DFT results

r²SCAN gives Na2Pb2Te3 [R-3m] a crystal density of 5.97 g/cm3, an energy above the convex hull of competing phases of 39 meV/atom and an energy of cohesion of 2.82 eV/atom.

HSE06 predicts that CuInSnTe4 [I-4] has a calculated minimum direct band gap of 1.05 eV.

r2SCAN+rVV10 predicts that BaI3Tl [Pnma] has a V/N of 42.9 Å³/atom.

phonons alone in PBEsol, at 300 K gives ReTa2Tc [Fm-3m] an electronic mean free path ℓ at T = 300 K of 46.3 nm.